1. Pd₆AuBi₃ (C2/m, no. 12): r2SCAN ⟨ε2^inter⟩ (800–2500 nm) 41
2. Pd₈SbSe₂ (C2/m, no. 12): r2SCAN ⟨ε2^inter⟩ (800–2500 nm) 51
3. VRu₃Ga₂ (P4/mmm, no. 123): r2SCAN ⟨ε2^inter⟩ (800–2500 nm) 21
4. Sr2LaIn2Sb4 (C2/m): r2SCAN+rVV10 ⟨ε2^inter⟩ (800–2500 nm) 12
5. Ag₃Au₄Ga₂ (C2/m, no. 12): r2SCAN ⟨ε2^inter⟩ (800–2500 nm) 44
6. Pd4Au5Ga (C2/m): r2SCAN ⟨ε2^inter⟩ (800–2500 nm) 31
7. FePt₃ (Cmmm, no. 65): r2SCAN ⟨ε2^inter⟩ (800–2500 nm) 50
8. La₂Zn₂Ge₃ (Cmcm, no. 63): r2SCAN ⟨ε2^inter⟩ (800–2500 nm) 43
9. CaIrGa₄ (Pmma, no. 51): r2SCAN ⟨ε2^inter⟩ (800–2500 nm) 17
10. NiRhCu₂ (C2/m, no. 12): r2SCAN ⟨ε2^inter⟩ (800–2500 nm) 50
11. V₅B₂P (I4/mcm, no. 140): r2SCAN ⟨ε2^inter⟩ (800–2500 nm) 46
12. La₂YP₂ (P4/mbm, no. 127): r2SCAN+rVV10 ⟨ε2^inter⟩ (800–2500 nm) 17
13. Y₂Ga₂Ge (C2/m, no. 12): r2SCAN ⟨ε2^inter⟩ (800–2500 nm) 27
14. Sr₄SbAs (P4/mmm, no. 123): r2SCAN+rVV10 ⟨ε2^inter⟩ (800–2500 nm) 1.1
15. WRu₂ (C2/m, no. 12): r2SCAN ⟨ε2^inter⟩ (800–2500 nm) 62
16. ScTiNi (Pnma, no. 62): r2SCAN ⟨ε2^inter⟩ (800–2500 nm) 31
17. LaMgIrSi₂ (I-4m2, no. 119): r2SCAN ⟨ε2^inter⟩ (800–2500 nm) 32
18. Ta₄Ir₅Ga (Pmmm, no. 47): r2SCAN ⟨ε2^inter⟩ (800–2500 nm) 27
19. Y₅In (P4/mmm, no. 123): r2SCAN ⟨ε2^inter⟩ (800–2500 nm) 27
20. PtSi₂ (Cmce, no. 64): r2SCAN ⟨ε2^inter⟩ (800–2500 nm) 28
21. Cu₂Au₃Al (Cmmm, no. 65): r2SCAN ⟨ε2^inter⟩ (800–2500 nm) 29
22. BaRh₂Al₉ (P6/mmm, no. 191): r2SCAN ⟨ε2^inter⟩ (800–2500 nm) 13
23. Ca3Pt8Ge (R3m): r2SCAN ⟨ε2^inter⟩ (800–2500 nm) 35
24. Pd₆Pt₅Sn (Cmmm, no. 65): r2SCAN ⟨ε2^inter⟩ (800–2500 nm) 58
25. Mg₂RuIn (Immm, no. 71): r2SCAN ⟨ε2^inter⟩ (800–2500 nm) 26
26. Ti₃Ni₃GeSi₂ (P-62m, no. 189): r2SCAN ⟨ε2^inter⟩ (800–2500 nm) 32
27. YNb₂Ir₂ (I4/mmm, no. 139): r2SCAN ⟨ε2^inter⟩ (800–2500 nm) 22
28. U₂RhC₂ (I4/mmm, no. 139): r2SCAN ⟨ε2^inter⟩ (800–2500 nm) 36
29. RuNb₄S₈ (P6₃/mmc, no. 194): r2SCAN ⟨ε2^inter⟩ (800–2500 nm) 13
30. Ca₃RuGa₃Ge₂ (P-62m, no. 189): r2SCAN ⟨ε2^inter⟩ (800–2500 nm) 24
31. FeCr2IrO8 (Cmmm): r2SCAN+U ⟨ε2^inter⟩ (800–2500 nm) 12
32. EuNi₂Cu₃ (P6/mmm, no. 191): r2SCAN ⟨ε2^inter⟩ (800–2500 nm) 44